First-principles data

According to r2SCAN, IrF$_{5}$ (Cmc2$_{1}$, orthorhombic) has a largest atomic moment of 0.84 μB, a magnetisation of 0.00 T and a lead of parallel spins over the best other order of -17 meV per magnetic atom.